## monoclinic hafnia (P21/c, No. 14), N_{O}–Nb_{Hf}, charge -1, spin 1/2, on the O site with 4 Hf at a mean 2.20 Å, about C1 symmetry, nucleus: Hf with 6 O at 2.06 to 2.25 Å and 1 N at 2.12 Å, 3.34 Å from the atom with the most spin, mean of 2 alike
PBEsol on HSE06 geometries results
remark: hardly checked against measurements for such a metal; the isotropic part lacks core polarization
isotropic hyperfine coupling constant of ¹⁷⁷Hf: 19.4 MHz
dipolar ¹⁷⁷Hf hyperfine coupling constant T (A∥ = a_iso + 2T): -0.51 MHz

## a Si dangling bond (backed by three O) near the interface of nitrided SiO2 on Si0.75Ge0.25(110) strained to Si, 6.1 Å into the amorphous SiO2 from interface 1, total charge 0, reaction: Si• + HF → Si-F + H
HSE06 results
remark: one path at one site in one model; the released atom ends up bonded, not free; the reactants have a lower arrangement; not checked against measurements
ΔE_IS vs. DB⁰ + HF(g): -0.15 eV

## near-interface V_O at Ge(001)/GeO2, interface model 2, 1.5 Å into the Ge from interface 1, total charge 0, reaction: Ge-Ge + H2O → Ge-OH + H-Ge
HSE06 results
remark: one path at one site in one model; the products have a lower arrangement; not checked against measurements
barrier height for the reverse reaction: 0.67 eV
reaction energy (negative = exothermic): 1.51 eV

## zircon-type hafnium orthosilicate, Fe_{Hf} defect, charge state -1, S = 5/2, approximately D_2d symmetry
DD-PBE0 on HSE06 geometries results
total spin-up minus spin-down population of the Fe atoms: 4.39 electrons
total spin-up minus spin-down population of the Hf atoms: 0.01 electrons
total spin-up minus spin-down population of the O atoms: 0.58 electrons
total spin-up minus spin-down population of the Si atoms: 0.02 electrons

## C54 TiSi2(001)/bilayer-graphene coincidence interface with P at a substitutional Si site, most stable site, one solute atom per 0.59 nm², matched at 1:4 surface cells, rotated by 0.1°, graphene strained by -2.8% and -3.4%, with a the shortest axis and c the longest
r2SCAN+rVV10 results
remark: an idealized interface, with no sites tried inside the graphene
d_min(P-Si) at the P solute: 2.30 Å
d_min(P-Ti) at the P solute: 2.42 Å
q_Bader of the P solute: -1.23 e
P solute Voronoi volume: 18.6 Å^3

## alpha-quartz GeO2 (P3121), vacancy of O, net spin 0 μB at charge +2 and 1 μB at charge +1
r2SCAN + one-dimensional multiphonon theory with HSE06 coupling results
remark: one charge is never the lowest (negative U); one vibration describes it poorly; from an extrapolated curve; other routes probably dominate; such values missed their lab check badly, and real capture can be far faster
σ_n(T = 300 K) for direct multiphonon capture of an electron at a defect of charge +2: 8e-19 cm²

## NiCl2(10-14) with one added NiCl2 unit, reaction Ni(Me2amd)* + Cl* → NiCl(Me2amd)(g) (Me2amd = N,N'-dimethylacetamidinate) at the added Ni atom (originally bonded to 4 Cl), 1.44 nm² cell
r2SCAN+rVV10 results
remark: not checked against measurements
E_des of the etch product: 2.31 eV

## freestanding (001)-oriented antipolar Pbca HfO2 thin film with a thickness of 6 cation layers, indices based on a 10.0 × 5.2 × 5.0 Å cell, adsorbate-free, 1 La on the Hf sublattice with 1 H interstitials per 52 Å² cell, dopants in the second cation plane from the surface
r2SCAN+rVV10 results
remark: not checked against measurements; includes a move of the H to the surface
⟨ECoN⟩ of La: 6.2
⟨d_bond⟩ of La: 2.430 Å
average Bader effective charge of La: 2.15 e
shortest La–H distance: 3.39 Å
average change in bond vectors far from the dopants: 0.01 Å

## InGaZnO4 (R3m) with Hf on 4% of the In sites (4.9×10²⁰ cm⁻³), crystal with Ga and Zn in separate layers, periodic array of neutral dopants, at the undoped r2SCAN lattice, site symmetry 3m, no spin-orbit coupling
LAK on r2SCAN geometries results
remark: the same calculation in HSE06 missed its lab check; another form is close in energy, and other methods may prefer it
calculated ΔE_g on doping (host-like band edges): 0.018 eV

## alpha-cristobalite SiO2 (101) surface carrying 4.9 × 10¹⁴ single silanols/cm², band of the O-H stretch of hydrogen-bonded OH bonded to Si (2 modes per cell) at the reacting site before the step Hf-O-H* + InMe3 → Hf-O-InMe2* + CH4 (earlier: HfCl4 binds at O-H and loses Cl as HCl, then H2O replaces the grafted group's Cl with OH, releasing HCl (three times)), 1.6 nm² supercell
r2SCAN+rVV10 results
remark: such values missed their lab check in r2SCAN+rVV10; rough for a hydrogen-bonded group
0→1 transition wavenumber (Morse oscillator estimate): 3072 cm^-1

## Mn_1 on clean ZrN(100)
RPBE results
remark: the same calculation in r2SCAN+rVV10 missed its lab check on metal adatoms; the program warned about an electronic state
E_ads (vs. isolated atom, negative = bound): -1.462 eV

## regular Si-Si bond with added H and F near the interface of SiO2 on Si(001) (model 3), distance from interface 1 into the Si: 1.6 Å
HSE06 results
remark: one site in one model; one charge is only metastable; the defect moves or rebonds away from this site; its depth differs with its charge; this method missed its lab check
+1/0 CTL with respect to the VBM of Si: -0.34 eV

## pristine TiN(100), ordered monolayer of the alcohol C10H5F17O (R-OH → RO* + ½ H2, R = 1H,1H,2H,2H-perfluorodecyl), surface density 3.2 molecules per nm², 2 in each cell
optB88-vdW on rev-vdW-DF2 geometries results
remark: not checked against measurements
SAM formation energy per molecule vs the unfunctionalized surface and gas-phase precursor (negative if exothermic): -2.52 eV

## H-passivated Ge(111) surface with one H per top-layer Ge, ordered monolayer of the alkene C14H28 (Ge-H* + R-CH=CH2 → Ge-CH2CH2R*, R = dodecyl)
optB88-vdW on rev-vdW-DF2 geometries results
remark: this kind of calculation missed its lab check
preferred areal density based on per-molecule energy (3.61 versus 4.81): 4.81 molecules/nm²

## C2 on Al/Cu-terminated η2-CuAl(001) (axis setting b < c < a)
optB88-vdW//rev-vdW-DF2 results
remark: the same calculation in rev-vdW-DF2 missed its lab check
formation energy relative to CH4(g) and H2(g): 3.93 eV

## 4H-SiC (P63mc), vanadium (V, which isn't a vacancy) on Si's site, 4H polytype, charge -1, spin 1, on the quasi-cubic site of Si, about C3v symmetry
HSE06 results
total spin-up minus spin-down population of the C atoms: 0.01 electrons
total spin-up minus spin-down population of the Si atoms: 0.11 electrons
total spin-up minus spin-down population of the V atoms: 1.88 electrons

## regular Si-O bond near the interface of HfO2/nitrided SiO2 on Si(001), 1.4 Å into the amorphous SiO2 from interface 2, the first interface of SiO2 with HfO2, total charge 0, reaction: among the atoms of Si-O + a free H atom, a step that breaks Hf-O and Hf-O and forms Hf-O, Hf-O, Hf-O and O-H
r2SCAN+rVV10 results
remark: one path at one site in one model; a more direct path may be much lower; the path may cross electronic states; may include a change elsewhere in the stack; not checked against measurements
energy barrier from the initial state to the transition state: 1.06 eV

## amorphous In-Zn-O with In:Zn = 2:1, In atom (bonded to 5 O; 2.98 Å from the defect) at interstitial H (charge -1; as H on metal; nearest metals In at 1.8 Å, Zn at 2.2 Å, Zn at 2.5 Å, In at 2.7 Å and In at 3.0 Å)
LAK on r2SCAN geometries results
remark: such values missed their lab check, which had only other elements; a learned potential made the glass; usually not the lowest form at this charge; includes a lasting rearrangement of the glass
¹¹⁵In C_Q: -162 MHz

## HfZrO4 (Cmmm), Pd on Hf's site
r2SCAN with HSE06 band edges results
remark: a charge may not be stable; such peaks were too low in GaN
peak photon energy emitted if electron capture by the -1 charge state is radiative: 1.47 eV

## gaseous MoF3Cl, name: chlorotrifluoromolybdenum
binary-encounter-Bethe (BEB) theory on G0W0 levels//ωB97X-D3(BJ) results
remark: not checked against measurements
total electron-impact ionization cross section at 10 eV: 0.0123 Å²
total electron-impact ionization cross section at 12 eV: 0.182 Å²
total electron-impact ionization cross section at 15 eV: 0.826 Å²
total electron-impact ionization cross section at 20 eV: 2.92 Å²
total electron-impact ionization cross section at 30 eV: 6.38 Å²
total electron-impact ionization cross section at 50 eV: 9.64 Å²

## amorphous hydrogenated silicon with 10 at.% hydrogen content (simulated as H12Si108), reaction Si-H + HCl → Si-Cl + H2 of one molecule with one Si-H bond, one 1.5 Å bond picked to give a low product, attacked Si with 1 H + 3 Si and leaving H with 1 Si
PBE0-D3(BJ) on r2SCAN+rVV10 geometries results
remark: the same calculation in r2SCAN+rVV10 missed its lab check on reaction energies; a learned potential made the glass; some cells of the glass have a lower form
reaction energy E_rxn (w.r.t. the isolated molecule and bare glass, by-product outgassed, negative if downhill): -0.90 eV

## reaction Ru(CH2CHCHCH2)(PhEt)* → Ru(CH2CHCHCH2)* + PhEt* on Ru(10-15) precovered with 5.9 NH per nm², 1.69 nm² cell, PhEt: ethylbenzene
harmonic transition-state theory on optB88-vdW//rev-vdW-DF2 results
remark: the same calculation in rev-vdW-DF2 missed its lab check on clean surfaces' barriers; the barrier may be far too high, as the path may not begin at the reactant's lowest pose; the layer rearranges into a higher form than its reference, and a lower one may exist; the search may have missed a lower arrangement of the layer; may be too fast, as any rise to the separated fragments isn't counted
log10 of the probability of reaction per impinging gas molecule at 300 °C, provided the layer does not block it: 0.0

## amorphous oxide with a metal composition of In:Ga:Zn = 2:1:3, Zn atom (with a share of the trapped electrons; neighbours O at 1.95, 2.04 and 2.11 Å; nearest metal In at 2.71 Å; 4.38 Å from the defect) at an O vacancy holding one H (charge -1; as H on metal; the missing O was bonded to 2 In and 1 Ga; nearest metals Ga at 2.0 Å, In at 2.4 Å, In at 2.4 Å, Zn at 3.1 Å and Ga at 3.1 Å)
LAK on r2SCAN geometries results
remark: such values missed their lab check; a learned potential made the glass; it may ionize in a larger cell; metals trap two of the electrons, and in HSE06 such forms are almost never as stable as charge +1; includes a lasting rearrangement of the glass; the sign means little, as η is near 1
⁶⁷Zn C_Q: 16.1 MHz
asymmetry η_Q of the quadrupole coupling tensor: 0.96

## amorphous In-Zn-O with In:Zn = 5:1, Zn atom (bonded to 4 O; 2.37 Å from the defect) at interstitial H (charge -1; as a hydroxyl; nearest metals Zn at 2.4 Å, In at 2.6 Å, In at 2.9 Å, In at 3.0 Å and In at 3.0 Å)
LAK on r2SCAN geometries results
remark: such values missed their lab check; a learned potential made the glass; the structure isn't a minimum in HSE06; it may ionize in a larger cell; metals trap two of the electrons, and in HSE06 such forms are almost never as stable as charge +1; includes a lasting rearrangement of the glass
⁶⁷Zn C_Q: 15.9 MHz